YCoGa2 (Cmmm) | DFT-r2SCAN | occupation n_4d per Y atom: 2.0 | mean energy of the filled yttrium 4d states measured from the Fermi level: -2.25 eV | occupation n_3d per Co atom: 7.9 | mean energy of the filled cobalt 3d states measured from the Fermi level: -1.84 eV | occupation n_4s per Ga atom: 1.1 | mean energy of the filled gallium 4s states measured from the Fermi level: -6.72 eV
C$_{6}$H$_{14}$N$_{2}$O$_{10}$ (P-1, no. 2) | r²SCAN+rVV10 | occupation n_2p per N atom: 1.9 | occupied N 2p band center relative to the valence band maximum: -7.69 eV
Hf10AuSn7 (P-31m) | DFT-r2SCAN | occupation n_5d per Hf atom: 3.2 | mean energy of the filled hafnium 5d states measured from the Fermi level: -1.97 eV | occupation n_5d per Au atom: 9.5 | mean energy of the filled gold 5d states measured from the Fermi level: -5.57 eV | occupation n_5s per Sn atom: 1.3 | mean energy of the filled tin 5s states measured from the Fermi level: -8.02 eV
TlLaTiO4 (P4/nmm) | r²SCAN+rVV10 | occupation n_6s per Tl atom: 1.7 | occupied Tl 6s band center relative to the valence band maximum: -3.45 eV | occupation n_6p per Tl atom: 0.7 | occupied Tl 6p band center relative to the valence band maximum: -3.40 eV | occupation n_5d per La atom: 1.2 | occupied La 5d band center relative to the valence band maximum: -2.31 eV
Sc3Ir2PdSn3 (P-62m) | DFT-r2SCAN | occupation n_3d per Sc atom: 1.9 | mean energy of the filled scandium 3d states measured from the Fermi level: -2.32 eV | occupation n_5d per Ir atom: 8.1 | mean energy of the filled iridium 5d states measured from the Fermi level: -2.67 eV | occupation n_4d per Pd atom: 9.3 | mean energy of the filled palladium 4d states measured from the Fermi level: -4.09 eV
Au2 Pd2 Zn1 (C2/m, no. 12) | DFT-r2SCAN | occupation n_4d per Pd atom: 9.5 | mean energy of the filled palladium 4d states measured from the Fermi level: -2.51 eV | occupation n_5d per Au atom: 9.7 | mean energy of the filled gold 5d states measured from the Fermi level: -4.49 eV | occupation n_3d per Zn atom: 10 | mean energy of the filled zinc 3d states measured from the Fermi level: -7.43 eV
Ba1 Ge1 Pt1 Sn2 (I4mm, no. 107) | DFT-r2SCAN | occupation n_5p per Ba atom: 6.0 | mean energy of the filled barium 5p states measured from the Fermi level: -13.75 eV | occupation n_5d per Pt atom: 9.1 | mean energy of the filled platinum 5d states measured from the Fermi level: -3.70 eV | occupation n_5s per Sn atom: 1.6 | mean energy of the filled tin 5s states measured from the Fermi level: -7.21 eV
La4GaSi3 (Pmm2) | DFT-r2SCAN | occupation n_5d per La atom: 2.2 | mean energy of the filled lanthanum 5d states measured from the Fermi level: -1.79 eV | occupation n_4f per La atom: 0.1 | mean energy of the filled lanthanum 4f states measured from the Fermi level: -1.51 eV | occupation n_4s per Ga atom: 1.1 | mean energy of the filled gallium 4s states measured from the Fermi level: -6.13 eV
Co1 Fe2 (Cmmm, no. 65) | DFT-r2SCAN | occupation n_3d per Fe atom: 6.7 | mean energy of the filled iron 3d states measured from the Fermi level: -2.74 eV | occupation n_3d per Co atom: 7.8 | mean energy of the filled cobalt 3d states measured from the Fermi level: -2.64 eV
Al1 Ga2 Sc8 (Immm, no. 71) | DFT-r2SCAN | occupation n_3p per Al atom: 2.9 | mean energy of the filled aluminum 3p states measured from the Fermi level: -1.88 eV
O1 Se2 Tl6 (C2/m, no. 12) | r²SCAN+rVV10 | occupation n_6s per Tl atom: 1.7 | occupied Tl 6s band center relative to the valence band maximum: -5.36 eV | occupation n_6p per Tl atom: 1.0 | occupied Tl 6p band center relative to the valence band maximum: -3.68 eV | occupation n_2p per O atom: 4.9 | occupied O 2p band center relative to the valence band maximum: -2.92 eV
Nb8 Rh1 Sb4 Si2 (I-42m, no. 121) | DFT-r2SCAN | occupation n_5s per Sb atom: 1.4 | mean energy of the filled antimony 5s states measured from the Fermi level: -10.68 eV | occupation n_5p per Sb atom: 3.4 | mean energy of the filled antimony 5p states measured from the Fermi level: -4.17 eV
Bi1 Cs3 O9 Pa2 (P-3m1, no. 164) | DFT-r2SCAN | occupation n_5p per Cs atom: 5.9 | occupied Cs 5p band center relative to the valence band maximum: -5.85 eV | occupation n_6s per Bi atom: 1.2 | occupied Bi 6s band center relative to the valence band maximum: -8.55 eV | occupation n_6p per Bi atom: 1.2 | occupied Bi 6p band center relative to the valence band maximum: -3.68 eV
Ta2CrRu5B2 (P4/mbm) | DFT-r2SCAN | occupation n_5d per Ta atom: 3.7 | mean energy of the filled tantalum 5d states measured from the Fermi level: -3.11 eV | occupation n_3d per Cr atom: 4.9 | mean energy of the filled chromium 3d states measured from the Fermi level: -2.27 eV | occupation n_4d per Ru atom: 7.2 | mean energy of the filled ruthenium 4d states measured from the Fermi level: -3.23 eV
Br6 In3 Np1 (P2$_{1}$/c, no. 14) | r²SCAN+U | occupation n_5s per In atom: 1.9 | occupied In 5s band center relative to the valence band maximum: -2.68 eV | occupation n_5p per In atom: 0.8 | occupation n_6d per Np atom: 1.7 | occupation n_5f per Np atom: 4.2 | occupied Np 5f band center relative to the valence band maximum: -0.48 eV
ZrBr (zirconium monobromide) (R-3m, no. 166) | r²SCAN+rVV10 | occupation n_4d per Zr atom: 2.9 | mean energy of the filled zirconium 4d states measured from the Fermi level: -2.41 eV | occupation n_4p per Br atom: 5.3 | mean energy of the filled bromine 4p states measured from the Fermi level: -5.75 eV
F5 K1 Nb1 O1 Rb2 (I4mm, no. 107) | DFT-r2SCAN | occupation n_4p per Rb atom: 6.0 | occupied Rb 4p band center relative to the valence band maximum: -12.63 eV | occupation n_3p per K atom: 6.0 | occupied K 3p band center relative to the valence band maximum: -14.31 eV | occupation n_4d per Nb atom: 2.7 | occupied Nb 4d band center relative to the valence band maximum: -4.99 eV
In1 Sn1 Zr6 (P-6m2, no. 187) | DFT-r2SCAN | occupation n_5s per Sn atom: 1.3 | mean energy of the filled tin 5s states measured from the Fermi level: -8.18 eV | occupation n_5p per Sn atom: 3.0 | mean energy of the filled tin 5p states measured from the Fermi level: -3.01 eV
As1 In1 Pt5 (P4/mmm, no. 123) | DFT-r2SCAN | occupation n_5d per Pt atom: 9.0 | mean energy of the filled platinum 5d states measured from the Fermi level: -3.51 eV | occupation n_5s per In atom: 1.1 | mean energy of the filled indium 5s states measured from the Fermi level: -7.06 eV | occupation n_5p per In atom: 2.1 | mean energy of the filled indium 5p states measured from the Fermi level: -4.95 eV
Ga1 Nb6 Rh1 (Pm-3, no. 200) | DFT-r2SCAN | occupation n_4p per Ga atom: 2.3 | mean energy of the filled gallium 4p states measured from the Fermi level: -3.02 eV
Ca8 Ge1 Rh2 (Cm, no. 8) | DFT-r2SCAN | occupation n_4d per Rh atom: 9.1 | mean energy of the filled rhodium 4d states measured from the Fermi level: -1.79 eV | occupation n_4s per Ge atom: 1.8 | mean energy of the filled germanium 4s states measured from the Fermi level: -7.89 eV | occupation n_4p per Ge atom: 4.3 | mean energy of the filled germanium 4p states measured from the Fermi level: -1.52 eV
Ba2 O6 Pa1 W1 (Fm-3m, no. 225) | r²SCAN+U | occupation n_5p per Ba atom: 5.9 | occupied Ba 5p band center relative to the valence band maximum: -13.69 eV | occupation n_6d per Pa atom: 1.7 | occupied Pa 6d band center relative to the valence band maximum: -5.35 eV | occupation n_5f per Pa atom: 1.6 | occupied Pa 5f band center relative to the valence band maximum: -4.16 eV
Cu4 Ge4 Hf2 Sc1 (Immm, no. 71) | DFT-r2SCAN | occupation n_3d per Sc atom: 2.0 | mean energy of the filled scandium 3d states measured from the Fermi level: -2.39 eV | occupation n_5d per Hf atom: 3.2 | mean energy of the filled hafnium 5d states measured from the Fermi level: -3.20 eV | occupation n_3d per Cu atom: 9.7 | mean energy of the filled copper 3d states measured from the Fermi level: -4.17 eV
Co9 Mo1 Ta2 (P4/mmm, no. 123) | DFT-r2SCAN | occupation n_5d per Ta atom: 4.1 | mean energy of the filled tantalum 5d states measured from the Fermi level: -3.36 eV | occupation n_4d per Mo atom: 5.3 | mean energy of the filled molybdenum 4d states measured from the Fermi level: -3.65 eV | occupation n_3d per Co atom: 7.9 | mean energy of the filled cobalt 3d states measured from the Fermi level: -2.00 eV
Ba5 Sb1 (P4/mmm, no. 123) | DFT-r2SCAN | occupation n_5p per Ba atom: 6.0 | mean energy of the filled barium 5p states measured from the Fermi level: -14.72 eV | occupation n_5s per Sb atom: 1.8 | mean energy of the filled antimony 5s states measured from the Fermi level: -8.48 eV | occupation n_5p per Sb atom: 4.9 | mean energy of the filled antimony 5p states measured from the Fermi level: -1.71 eV
C5H6BiCl4N (Cc) | r²SCAN+rVV10 | occupation n_6p per Bi atom: 1.5 | occupied Bi 6p band center relative to the valence band maximum: -3.08 eV | occupation n_2p per C atom: 2.8 | occupied C 2p band center relative to the valence band maximum: -5.01 eV | occupation n_3p per Cl atom: 5.5 | occupied Cl 3p band center relative to the valence band maximum: -1.56 eV
BaSn(IO3)6 (R3) | DFT-r2SCAN | occupation n_5p per Ba atom: 6.0 | occupied Ba 5p band center relative to the valence band maximum: -10.37 eV | occupation n_5s per Sn atom: 0.6 | occupied Sn 5s band center relative to the valence band maximum: -7.25 eV | occupation n_5p per Sn atom: 0.9 | occupied Sn 5p band center relative to the valence band maximum: -4.78 eV
Al4 C1 N3 Ti8 (P-3m1, no. 164) | DFT-r2SCAN | occupation n_2p per N atom: 4.1 | mean energy of the filled nitrogen 2p states measured from the Fermi level: -5.50 eV
Ca2Au3Al5 (Cmc21) | DFT-r2SCAN | occupation n_5d per Au atom: 9.6 | mean energy of the filled gold 5d states measured from the Fermi level: -5.65 eV | occupation n_3p per Al atom: 2.5 | mean energy of the filled aluminum 3p states measured from the Fermi level: -3.18 eV
SrAm2Ti2O7 (I4/mmm) | r²SCAN+U | occupation n_6d per Am atom: 1.0 | mean energy of the filled americium 6d states measured from the Fermi level: -5.30 eV | occupation n_5f per Am atom: 6.7 | mean energy of the filled americium 5f states measured from the Fermi level: -0.39 eV | occupation n_3d per Ti atom: 2.0 | mean energy of the filled titanium 3d states measured from the Fermi level: -5.82 eV
C1 Co2 Sn1 Y1 (Cmcm, no. 63) | DFT-r2SCAN | occupation n_4d per Y atom: 2.1 | occupation n_3d per Co atom: 7.9 | mean energy of the filled cobalt 3d states measured from the Fermi level: -1.96 eV | occupation n_5s per Sn atom: 1.4 | mean energy of the filled tin 5s states measured from the Fermi level: -8.20 eV | occupation n_5p per Sn atom: 3.0
Li2 Sn2 Zn1 (I4$_{1}$/amd, no. 141) | DFT-r2SCAN | occupation n_3d per Zn atom: 10 | mean energy of the filled zinc 3d states measured from the Fermi level: -8.27 eV | occupation n_5s per Sn atom: 1.5 | mean energy of the filled tin 5s states measured from the Fermi level: -8.06 eV | occupation n_5p per Sn atom: 3.4 | mean energy of the filled tin 5p states measured from the Fermi level: -3.24 eV